Cd4 S3 Te1 in P3m1, -2.4% biaxial strain in the (0001) plane | r2SCAN | elastic strain energy: 9.649 meV/atom | mean biaxial stress (tension positive): -2.211 GPa
Pb2 S1 Se1 in R-3m, +1.5% biaxial strain in the (0001) plane, other dimensions held | PET-MAD-S 1.6 (machine-learned potential) | elastic strain energy: 4.324 meV/atom | mean biaxial stress (tension positive): 1.598 GPa
elemental sulfur in P3121, +2.4% biaxial strain in the (11-20) plane, other dimensions held | r2SCAN+D4 | elastic strain energy: 6.998 meV/atom | mean biaxial stress (tension positive): 1.773 GPa
Mo2SeTe3 in P3m1, +1% uniaxial strain along [11-20] | LDA | elastic strain energy: 0.977 meV/atom | uniaxial normal stress (compression negative): 1.319 GPa